DFT results

Compound	Symmetry	Case	Method	Result
bromellite (BeO)	-	carriers: electrons	full matrix elements in PBEsol, on HSE06's bands	mobility of electrons from a full-matrix-element calculation 450 cm² V⁻¹ s⁻¹
monoclinic Rb6AlSb3	P21/m	-	full matrix elements in PBEsol, on HSE06's bands	mobility of electrons from a full-matrix-element calculation 180 cm² V⁻¹ s⁻¹
orthorhombic K2NaAlAs2	Ibam	-	full matrix elements in PBEsol, on HSE06's bands	mobility of electrons from a full-matrix-element calculation 280 cm² V⁻¹ s⁻¹
orthorhombic Sr2Si	Pnma	carriers: both	full matrix elements in PBEsol, on HSE06's bands	mobility of electrons from a full-matrix-element calculation 250 cm² V⁻¹ s⁻¹
monoclinic Ga2S3	Cc	-	full matrix elements in PBEsol, on HSE06's bands	mobility of electrons from a full-matrix-element calculation 160 cm² V⁻¹ s⁻¹
BaAs2O6	P-31m	-	full matrix elements in PBEsol, on HSE06's bands	mobility of electrons from a full-matrix-element calculation 52 cm² V⁻¹ s⁻¹
monoclinic InAl3N4	Cm	-	full matrix elements in PBEsol, on HSE06's bands	mobility of electrons from a full-matrix-element calculation 770 cm² V⁻¹ s⁻¹
stannite-type CuZn2InSe4	-	-	full matrix elements in PBEsol, on HSE06's bands	mobility of electrons from a full-matrix-element calculation 1900 cm² V⁻¹ s⁻¹
trigonal GaAlN2	P3m1	-	full matrix elements in PBEsol, on HSE06's bands	mobility of electrons from a full-matrix-element calculation 1100 cm² V⁻¹ s⁻¹
BaS3	P-421m	-	full matrix elements in PBEsol, on HSE06's bands	mobility of electrons from a full-matrix-element calculation 21 cm² V⁻¹ s⁻¹
tetragonal Zn2SeS	P-4m2	-	full matrix elements in PBEsol, on HSE06's bands	mobility of electrons from a full-matrix-element calculation 520 cm² V⁻¹ s⁻¹; hole mobility calculated with full matrix elements 62 cm² V⁻¹ s⁻¹
orthorhombic AgInSnS4	Imma	-	full matrix elements in PBEsol, on HSE06's bands	mobility of electrons from a full-matrix-element calculation 510 cm² V⁻¹ s⁻¹
cubic CdIn2S4	-	-	full matrix elements in PBEsol, on HSE06's bands	mobility of electrons from a full-matrix-element calculation 550 cm² V⁻¹ s⁻¹
orthorhombic CdBeS2	Pna21	-	full matrix elements in PBEsol, on HSE06's bands	mobility of electrons from a full-matrix-element calculation 210 cm² V⁻¹ s⁻¹
cubic CoAsS	P213	-	full matrix elements in PBEsol, on HSE06's bands	mobility of electrons from a full-matrix-element calculation 30 cm² V⁻¹ s⁻¹; hole mobility calculated with full matrix elements 360 cm² V⁻¹ s⁻¹
ZnBeO2	Pna21	carriers: electrons	full matrix elements in PBEsol, on HSE06's bands	mobility of electrons from a full-matrix-element calculation 180 cm² V⁻¹ s⁻¹
zinc-blende BeTe	-	carriers: electrons	full matrix elements in PBEsol, on HSE06's bands	mobility of electrons from a full-matrix-element calculation 390 cm² V⁻¹ s⁻¹
tetragonal BaHo2PdO5	P4/mbm	-	full matrix elements in PBEsol, on HSE06's bands	mobility of electrons from a full-matrix-element calculation 1.5 cm² V⁻¹ s⁻¹
orthorhombic MgCd2S3	Cmc21	-	full matrix elements in PBEsol, on HSE06's bands	mobility of electrons from a full-matrix-element calculation 260 cm² V⁻¹ s⁻¹; hole mobility calculated with full matrix elements 17 cm² V⁻¹ s⁻¹
trigonal GaGeO3	P-31m	-	full matrix elements in PBEsol, on HSE06's bands	mobility of electrons from a full-matrix-element calculation 240 cm² V⁻¹ s⁻¹
tetragonal AgCuAl2Te4	I-4	-	full matrix elements in PBEsol, on HSE06's bands	mobility of electrons from a full-matrix-element calculation 1600 cm² V⁻¹ s⁻¹
LiPN2	I-42d	-	full matrix elements in PBEsol, on HSE06's bands	mobility of electrons from a full-matrix-element calculation 310 cm² V⁻¹ s⁻¹; hole mobility calculated with full matrix elements 52 cm² V⁻¹ s⁻¹
trigonal CaMg5P4	P-3m1	-	full matrix elements in PBEsol, on HSE06's bands	mobility of electrons from a full-matrix-element calculation 68 cm² V⁻¹ s⁻¹; hole mobility calculated with full matrix elements 82 cm² V⁻¹ s⁻¹
MgZnSe2	P-4m2	carriers: electrons	full matrix elements in PBEsol, on HSE06's bands	mobility of electrons from a full-matrix-element calculation 450 cm² V⁻¹ s⁻¹